First-principles data

ZrO2 in P4_2/nmc, no. 137, Pt atom occupying a Zr lattice site; r²SCAN with HSE06 band edges (remark: spin-orbit coupling matters here, and is left out; less sure for a partly filled d or f shell; the host's gap may be too narrow); E(+/3+) - E_VBM: 1.48 eV; E_CBM - E(+/3+): 4.23 eV; E(0/+) - E_VBM: 1.67 eV; donor ionization energy (0/+): 4.04 eV; E(2−/0) - E_VBM: 3.11 eV; E_CBM - E(2−/0): 2.60 eV
rhombohedral BaTiO3, B atom occupying a Ti lattice site; HSE06 (remark: the host's gap is unsure; not checked against measurements); E(2+/3+) - E_VBM: 0.97 eV; E_CBM - E(2+/3+): 3.32 eV
Se-site CO substitutional in a freestanding trigonal-prismatic (2H) MoSe2 monolayer; HSE06 (remark: such values missed their lab check); E(0/+) - E_VBM: -0.08 eV; donor ionization energy (0/+): 2.06 eV; absolute (+1/0) transition level (vacuum level = 0): -5.81 eV; acceptor ionization energy (−/0): 1.18 eV; E_CBM - E(−/0): 0.79 eV; absolute (0/-1) transition level (vacuum level = 0): -4.54 eV
S-site As in free-standing GaS single layer; HSE06 (remark: such values missed their lab check); acceptor ionization energy (−/0): 1.33 eV; E_CBM - E(−/0): 1.91 eV; absolute (0/-1) transition level (vacuum level = 0): -5.45 eV
alpha-SnO in P4/nmm, interstitial Na; r²SCAN+rVV10 with HSE06 band edges + a hydrogenic model with r²SCAN's band mass (remark: an unsure finite-size correction; a lower state may be missing; this method missed its lab check); E(0/+) - E_VBM: 0.26 eV; donor ionization energy (0/+): 0.01 eV
extra Ca atom in amorphous SiOₓ with x = 1.5, averaged over the lowest-energy site in each cell; HSE06 on r²SCAN geometries (remark: not checked against measurements; the glass is a bond-switching model); E(+/2+) - E_VBM: 2.01 eV
baddeleyite-type HfO2, O-site vacancy, on O bonded to 4 Hf at 2.20 Å on average, magnetization 0 μB per cell at charge 0 and 1 μB per cell at charge -1; HSE06; acceptor ionization energy (−/0): 5.34 eV; E_CBM - E(−/0): 0.38 eV
HfZrO4 in P2_1, no. 4, interstitial Mg atom, ordered alloy; r²SCAN with HSE06 band edges + a polaron self-interaction correction (remark: a lower state may be missing; a charge may not be stable; the host's gap may be too narrow; the carriers probably lie mostly on the host's atoms); E(+/2+) - E_VBM: 4.59 eV; E_CBM - E(+/2+): 1.11 eV
diamond (C), substitutional Sc; r²SCAN with HSE06 band edges (remark: less sure for a partly filled d or f shell; a charge may not be stable; an unsure finite-size correction; the host's gap may be too narrow; this method missed its lab check); E(+/2+) - E_VBM: 0.03 eV; E_CBM - E(+/2+): 5.27 eV
V_W in free-standing monolayer 2H-WS2; rev-vdW-DF2 (remark: such values missed their lab check); E(0/+) - E_VBM: -0.21 eV; donor ionization energy (0/+): 2.07 eV; absolute (+1/0) transition level (vacuum level = 0): -6.14 eV; acceptor ionization energy (−/0): 1.08 eV; E_CBM - E(−/0): 0.78 eV; absolute (0/-1) transition level (vacuum level = 0): -4.85 eV
2H-MoS2, interstitial Ag atom; r²SCAN+rVV10 with HSE06 band edges + a hydrogenic model with r²SCAN's band mass (remark: a lower state may be missing; less sure for a partly filled d or f shell); E(0/+) - E_VBM: 1.39 eV; donor ionization energy (0/+): 0.09 eV
rutile SnO2, interstitial Pt atom; r²SCAN with HSE06 band edges + a hydrogenic model with r²SCAN's band mass (remark: a lower state may be missing; spin-orbit coupling matters here, and is left out; less sure for a partly filled d or f shell; the host's gap may be too narrow); E(+/2+) - E_VBM: 2.75 eV; E_CBM - E(+/2+): 0.10 eV; E(0/+) - E_VBM: 2.83 eV; donor ionization energy (0/+): 0.02 eV
one Ru interstitial in carbon-doped oxide (SiCOH) with a methyl-to-Si ratio of 1/3, averaged over the lowest-energy site in each cell; HSE06 on r²SCAN geometries (remark: not checked against measurements; the glass is a bond-switching model); E(+/2+) - E_VBM: 1.83 eV; E(0/+) - E_VBM: 3.48 eV; acceptor ionization energy (−/0): 5.73 eV
interstitial Y atom in OSG (SiCOH) with two methyl groups per three Si atoms, averaged over the lowest-energy site in each cell; HSE06 on r²SCAN geometries (remark: not checked against measurements; the glass is a bond-switching model); E(+/2+) - E_VBM: 2.23 eV; E(0/+) - E_VBM: 5.62 eV
wurtzite GaN, N self-interstitial, M_tot = 1 μ_B at q = 0, M_tot = 0 μ_B at q = -1; HSE06; acceptor ionization energy (−/0): 2.60 eV; E_CBM - E(−/0): 0.61 eV
alpha-Si3N4, Ce atom occupying a Si lattice site, 6c site, 4-fold coordinated by nitrogen, average site–N distance 1.74 Å; G₀W₀@r²SCAN + r²SCAN relaxation energies (remark: less sure for a partly filled d or f shell; the host's gap may be too narrow; not converged with the cell's size; not checked against measurements); E(0/+) - E_VBM: 0.24 eV
anatase TiO2 in I4_1/amd, no. 141, interstitial Mn atom; DD-RSH-CAM (remark: a lower state may be missing; less sure for a partly filled d or f shell; an unsure finite-size correction; the carriers may be the host's own; a charge may not be stable; this method missed its lab check); E(4+/7+) - E_VBM: 1.22 eV; E_CBM - E(4+/7+): 3.44 eV
an adatom of In on free-standing monolayer 1T-SnS2; HSE06 (remark: a shallow level, mostly set by the cell's size; depends on the cell's size; such values missed their lab check); E(0/+) - E_VBM: 2.05 eV; donor ionization energy (0/+): 0.47 eV; absolute (+1/0) transition level (vacuum level = 0): -5.39 eV
bixbyite In2O3 in Ia-3, La on In's site, on the 24d site with 6 O neighbours at a mean 2.19 Å; r²SCAN with HSE06 band edges + a polaron self-interaction correction (remark: less sure for a partly filled d or f shell; a charge may not be stable; the host's gap may be too narrow); E(0/+) - E_VBM: 0.51 eV; donor ionization energy (0/+): 2.10 eV
InAl7N8 in Cm, no. 8, P atom occupying a N lattice site, chemically ordered alloy, 2a site, 4 Al neighbors, mean bond length 1.94 Å; DD-RSH-CAM; E(+/2+) - E_VBM: 1.00 eV; E_CBM - E(+/2+): 4.23 eV; E(0/+) - E_VBM: 1.30 eV; donor ionization energy (0/+): 3.93 eV
α-AlF3 in R-3c, Cu on Al's site; G₀W₀@r²SCAN + r²SCAN relaxation energies (remark: less sure for a partly filled d or f shell; an unsure finite-size correction; the host's gap may be too narrow; a doubtful quasiparticle; not converged with the cell's size; not checked against measurements); E(2−/−) - E_VBM: 12.12 eV
Ta3N5 in Cmcm, La on Ta's site, on the 8f site with 6 N neighbours at a mean 2.09 Å; DD-RSH-CAM (remark: less sure for a partly filled d or f shell); E(0/4+) - E_VBM: 0.80 eV; E_CBM - E(0/4+): 1.50 eV; E(2−/0) - E_VBM: 1.48 eV; E_CBM - E(2−/0): 0.82 eV
free-standing 2H-WSe2 monolayer with an adsorbed Mo atom; dielectric-dependent range-separated hybrid r²SCAN (remark: the same atoms are lower as another defect; such values missed their lab check); E(0/+) - E_VBM: 1.11 eV; donor ionization energy (0/+): 1.47 eV; absolute (+1/0) transition level (vacuum level = 0): -4.66 eV
hexagonal La2O3 in P-3m1, vacancy of O, in its lowest form at each charge; DD-r²SCAN (remark: its two charges lie on unlike sites or axes; not checked against measurements); E(+/2+) - E_VBM: 4.09 eV; linear pressure coefficient of ε(+2/+1) − E_VBM: 9 meV/GPa; d(EC − ET)/dp, +2/+1 level: -6 meV/GPa
N_O in amorphous In-Ga oxide (In:Ga = 1:5), 3-fold O site, pre-defect bonds to Ga of 1.80/1.85/1.95 Å; r2SCAN (remark: a learned potential made the glass; not checked against measurements, and a related check on crystals missed; one site in one model); E(−/+) - E_VBM: 0.88 eV
cristobalite-like GeSe2 in I-42d, no. 122, Sb atom occupying a Ge lattice site; HSE06 (remark: a charge may not be stable; the host's gap may be too narrow; this method missed its lab check); E(0/+) - E_VBM: 1.22 eV; donor ionization energy (0/+): 1.26 eV; acceptor ionization energy (−/0): 1.22 eV; E_CBM - E(−/0): 1.25 eV
rocksalt MgO, N atom occupying an O lattice site, global-minimum configuration found for each charge state; r2SCAN (remark: not checked against measurements); E(0/+) - E_VBM: 0.43 eV; linear pressure coefficient of ε(+1/0) − E_VBM: -7 meV/GPa; d(EC − ET)/dp, +1/0 level: 68 meV/GPa
YAl3N4 in Cm, Ru on Al's site, an ordered alloy, on the 2a site with 4 N neighbours at a mean 1.95 Å; DD-RSH-CAM (remark: less sure for a partly filled d or f shell); acceptor ionization energy (−/0): 2.85 eV; E_CBM - E(−/0): 1.41 eV; E(2−/−) - E_VBM: 3.73 eV; E_CBM - E(2−/−): 0.54 eV
InGaZnO4 in P2/m, Al on Zn's site next to N on O's site, with its cations ordered, in its lowest form at each charge; HSE06 (remark: its two charges lie on unlike sites or axes; not checked against measurements); E(0/+) - E_VBM: 1.38 eV; linear pressure coefficient of ε(+1/0) − E_VBM: -25 meV/GPa; d(EC − ET)/dp, +1/0 level: 48 meV/GPa
hafnon (HfSiO4), Si-site vacancy, N↑ − N↓ equivalent to 1 μB at q = -1 and 2 μB at q = -2, higher-lying local minimum at q = -1; HSE06 (remark: may be a broken-symmetry spin state; one charge is never the lowest (negative U); the spin is unsure); E(2−/−) - E_VBM: 2.27 eV; E_CBM - E(2−/−): 4.97 eV
ceria (CeO2), Ge atom occupying a Ce lattice site; HSE06 (remark: r2SCAN misplaces the host's 4f levels; the host's gap may be too narrow); E(3+/4+) - E_VBM: 0.79 eV; E_CBM - E(3+/4+): 2.84 eV; E(2+/3+) - E_VBM: 1.20 eV; E_CBM - E(2+/3+): 2.43 eV; E(0/2+) - E_VBM: 1.46 eV; E_CBM - E(0/2+): 2.17 eV
single N-for-O substitution in amorphous-phase Ga2O3, 3-fold O site, pre-defect bonds to Ga of 1.86/1.86/1.91 Å; HSE06 (remark: a learned potential made the glass; not checked against measurements, and a related check on crystals missed; one site in one model; includes a lasting rearrangement of the glass); E(−/+) - E_VBM: 2.49 eV